{"compound": "TaH3⁺ + H + 2e⁻ channel in electron ionization of gaseous TaH4", "method": "B2GP-PLYP-D3(BJ)//ωB97X-D3(BJ)", "remark": "not checked against measurements", "thermochemical onset at 0 K [eV]": 10.68}
{"compound": "the gas-phase dissociative ionization e⁻ + WH2Cl4 → WHCl4 + H⁺ + 2 e⁻", "method": "ωB97M-V//ωB97X-D3(BJ)", "remark": "not checked against measurements", "thermochemical onset at 0 K [eV]": 15.32}
{"compound": "reaction SnClBr3(g) + e⁻ → SnClBr2(g) + Br⁻(g)", "method": "PBE0-D3(BJ)//ωB97X-D3(BJ)", "remark": "not checked against measurements", "thermochemical onset at 0 K [eV]": -0.33}
{"compound": "SiBr3⁺ + F + 2e⁻ channel in electron ionization of gaseous SiFBr3", "method": "B2GP-PLYP-D3(BJ)//ωB97X-D3(BJ)", "remark": "not checked against measurements", "thermochemical onset at 0 K [eV]": 13.88}
{"compound": "the gas-phase dissociative ionization e⁻ + Si2HCl5 → SiHCl2SiCl2 + Cl⁺ + 2 e⁻", "system": "parent molecule: pentachlorodisilane", "method": "B2GP-PLYP-D3(BJ)//ωB97X-D3(BJ)", "remark": "not checked against measurements", "thermochemical onset at 0 K [eV]": 17.41}
{"compound": "gas-phase dissociative ionization e⁻ + ZrCp2Me → ZrCp2 + CH3⁺ + 2 e⁻", "method": "r2SCAN-D4//ωB97X-D3(BJ)", "remark": "not checked against measurements", "thermochemical onset at 0 K [eV]": 12.83}
{"compound": "gas-phase negative ion formation via e⁻ + C2HF3 → C2F3⁻ + H", "system": "parent molecule: trifluoroethylene", "method": "CCSD(T)//ωB97X-D3(BJ)", "remark": "not checked against measurements", "thermochemical onset at 0 K [eV]": 2.64}
{"compound": "the gas-phase dissociative electron attachment e⁻ + SiF4(py) → SiF4⁻ + pyridine", "system": "py: pyridine", "method": "B2GP-PLYP-D3(BJ)//ωB97X-D3(BJ)", "remark": "not checked against measurements", "thermochemical onset at 0 K [eV]": 0.78}
{"compound": "the gas-phase ion-pair formation e⁻ + RuCl2(CO)4 → RuCl2(CO)3⁻ + CO⁺ + e⁻", "method": "ωB97M-V//ωB97X-D3(BJ)", "remark": "not checked against measurements", "thermochemical onset at 0 K [eV]": 12.65}
{"compound": "gas-phase ion-pair formation e⁻ + AuMe(PF3) → AuMe⁺ + PF3⁻ + e⁻", "method": "B2GP-PLYP-D3(BJ)//ωB97X-D3(BJ)", "remark": "not checked against measurements", "thermochemical onset at 0 K [eV]": 11.31}
{"compound": "process e⁻ + WCl4(OH) → WCl4 + OH⁻ (dissociative attachment, gas phase)", "method": "B2GP-PLYP-D3(BJ)//ωB97X-D3(BJ)", "remark": "not checked against measurements", "thermochemical onset at 0 K [eV]": 1.87}
{"compound": "the gas-phase dissociative ionization e⁻ + BBrI → BBr⁺ + I + 2 e⁻", "method": "PBE0-D3(BJ)//ωB97X-D3(BJ)", "remark": "not checked against measurements", "thermochemical onset at 0 K [eV]": 11.77}
{"compound": "CF3CHF⁻ formation through loss of neutral CHF2 in DEA to gaseous CF3CHFCHF2", "system": "parent molecule: 1,1,1,2,3,3-hexafluoropropane", "method": "r2SCAN-D4//ωB97X-D3(BJ)", "remark": "not checked against measurements", "thermochemical onset at 0 K [eV]": 2.24}
{"compound": "dipolar dissociation (DD) channel e⁻ + As(OH)3 → [OH]⁻ + [As(OH)2]⁺ + e⁻ (gas phase)", "method": "r2SCAN-D4//ωB97X-D3(BJ)", "remark": "not checked against measurements", "thermochemical onset at 0 K [eV]": 9.72}
{"compound": "the gas-phase dissociative electron attachment e⁻ + Hmmp → CH3OCHC(CH3)2OH + H⁻", "system": "parent molecule: 1-methoxy-2-methyl-2-propanol", "method": "r2SCAN-D4//ωB97X-D3(BJ)", "remark": "not checked against measurements", "thermochemical onset at 0 K [eV]": 3.17}
{"compound": "the gas-phase ion-pair formation e⁻ + TaClBr → TaBr⁺ + Cl⁻ + e⁻", "method": "PBE0-D3(BJ)//ωB97X-D3(BJ)", "remark": "not checked against measurements; a ground state's spin is unsure", "thermochemical onset at 0 K [eV]": 8.94}
{"compound": "gas-phase ion-pair formation e⁻ + GaMe3(NCMe) → GaMe2(NCMe)⁺ + CH3⁻ + e⁻", "system": "NCMe: acetonitrile", "method": "r2SCAN-D4//ωB97X-D3(BJ)", "remark": "not checked against measurements", "thermochemical onset at 0 K [eV]": 7.89}
{"compound": "gas-phase dissociative electron attachment e⁻ + TaMe5 → TaMe4 + CH3⁻", "method": "CCSD(T)//ωB97X-D3(BJ)", "remark": "not checked against measurements; a structure keeps a stray imaginary mode", "thermochemical onset at 0 K [eV]": 2.36}
{"compound": "gas-phase dissociative ionization e⁻ + Ti(NMe2)(OH) → Ti(NMe2)⁺ + OH + 2 e⁻", "method": "ωB97M-V//ωB97X-D3(BJ)", "remark": "not checked against measurements", "thermochemical onset at 0 K [eV]": 11.03}
{"compound": "reaction HfF4(AsH3)(g) + e⁻ → HfF3(AsH3)(g) + F⁻(g)", "method": "r2SCAN-D4//ωB97X-D3(BJ)", "remark": "not checked against measurements", "thermochemical onset at 0 K [eV]": 3.64}
{"compound": "the gas-phase ion-pair formation e⁻ + AlMe3(py) → AlMe3⁻ + pyridine⁺ + e⁻", "system": "py: pyridine", "method": "r2SCAN-D4//ωB97X-D3(BJ)", "remark": "not checked against measurements", "thermochemical onset at 0 K [eV]": 9.89}
{"compound": "gas-phase dissociative electron attachment e⁻ + TiCl3(StBu) → TiCl2(StBu) + Cl⁻", "method": "ωB97M-V//ωB97X-D3(BJ)", "remark": "not checked against measurements", "thermochemical onset at 0 K [eV]": 0.13}
{"compound": "e + Zr(SH) → Zr+ + SH- + e (ion-pair production, gas phase)", "method": "ωB97M-V//ωB97X-D3(BJ)", "remark": "not checked against measurements; a ground state's spin is unsure; an atom's spin-orbit lowering may be too small; the neutral has a lower form", "thermochemical onset at 0 K [eV]": 7.71}
{"compound": "gas-phase dissociative ionization e⁻ + Si(iPr)Cl2 → SiCl2⁺ + iPr + 2 e⁻", "method": "B2GP-PLYP-D3(BJ)//ωB97X-D3(BJ)", "remark": "not checked against measurements", "thermochemical onset at 0 K [eV]": 11.28}
{"compound": "dipolar dissociation (DD) channel e⁻ + B(OH)2 → [OH]⁻ + [B(OH)]⁺ + e⁻ (gas phase)", "method": "PBE0-D3(BJ)//ωB97X-D3(BJ)", "remark": "not checked against measurements", "thermochemical onset at 0 K [eV]": 12.29}
{"compound": "gas-phase dissociative electron attachment e⁻ + AuCl(CNMe) → Au(CNMe) + Cl⁻", "system": "CNMe: methyl isocyanide", "method": "r2SCAN-D4//ωB97X-D3(BJ)", "remark": "not checked against measurements", "thermochemical onset at 0 K [eV]": 1.27}
{"compound": "gas-phase EI fragmentation Mo(C2H4) + e⁻ → [C2H4]⁺ + Mo + 2e⁻", "method": "B2GP-PLYP-D3(BJ)//ωB97X-D3(BJ)", "remark": "not checked against measurements", "thermochemical onset at 0 K [eV]": 11.16}
{"compound": "gas-phase negative ion formation via e⁻ + CoCl2Br → CoCl2⁻ + Br", "method": "CCSD(T)//ωB97X-D3(BJ)", "remark": "not checked against measurements; some of this molecule's thresholds have a large triples correction", "thermochemical onset at 0 K [eV]": -1.21}
{"compound": "the gas-phase dissociative ionization e⁻ + GeH3F → GeH2F + H⁺ + 2 e⁻", "method": "r2SCAN-D4//ωB97X-D3(BJ)", "remark": "not checked against measurements", "thermochemical onset at 0 K [eV]": 17.05}
{"compound": "dissociative attachment of an electron to an isolated GaBr3(py) molecule to give GaBr2(py) and an atomic bromine anion", "system": "py: pyridine", "method": "B2GP-PLYP-D3(BJ)//ωB97X-D3(BJ)", "remark": "not checked against measurements", "thermochemical onset at 0 K [eV]": 0.65}
{"compound": "gas-phase negative ion formation via e⁻ + MnCl(CO) → Mn(CO)⁻ + Cl", "method": "CCSD(T)//ωB97X-D3(BJ)", "remark": "not checked against measurements; spin-contaminated", "thermochemical onset at 0 K [eV]": 3.70}
{"compound": "polar dissociation of an isolated Si(GeH3)Cl3 molecule to SiCl3⁻ and GeH3⁺ by electron impact", "method": "r2SCAN-D4//ωB97X-D3(BJ)", "remark": "not checked against measurements", "thermochemical onset at 0 K [eV]": 8.41}